Calculated properties

1. CdGa2O4 [P-42m], Zn substituting for Ga, 1 in 8: r²SCAN+D3(BJ) net spin moment of the cell 1 μB, largest spin moment on one atom 0.156 μB
2. monoclinic sodium strontium ruthenium oxide (NaSr2RuO6) [P2_1/c], neutral Na antisite on the Sr site (Na_Sr), 40-atom cell: r²SCAN+rVV10 net spin moment of the cell 3 μB, largest spin moment on one atom 0.513 μB
3. monoclinic bismuth indium selenide (Bi3InSe6) [Cm], Si substituting for Bi (Si_Bi) (site 2 of 3), 1 in 9: rVV10 net spin moment of the cell 1 μB, largest spin moment on one atom 0.229 μB
4. kesterite-type Cu2ZnSnS4, Ni substituting for Zn (Ni_Zn), 1 in 4: r2SCAN meta-GGA net spin moment of the cell 2 μB, largest spin moment on one atom 1.119 μB
5. trigonal strontium iron gallium oxide (Sr3Fe2GaO9) [P-3m1], neutral Sr-site vacancy (V_Sr) (site 1 of 2), 45-atom cell: HISS net spin moment of the cell 19 μB, largest spin moment on one atom 3.300 μB
6. Hf2TiS5Se, neutral S-site vacancy (V_S) (site 3 of 5) in a sheet, 27-atom cell: r²SCAN+D3(BJ)-ATM net spin moment of the cell 2 μB, largest spin moment on one atom 0.452 μB
7. orthorhombic magnesium vanadium oxide (Mg3VO4) [Cmmm], Ta substituting for vanadium (Ta_V), 1 in 4: optB88-vdW net spin moment of the cell 0.018 μB, largest spin moment on one atom 2.404 μB
8. cubic intermetallic LiTaCoAl [F-43m], neutral Li antisite on the Ta site (Li_Ta), 32-atom cell: PBEsol+SOC (remark: doubtful: the moment doesn't fit the electron count, so bands are partly filled on this k-mesh) net spin moment of the cell 2.175 μB, largest spin moment on one atom 0.237 μB, largest orbital moment on one atom, in size 0.014 μB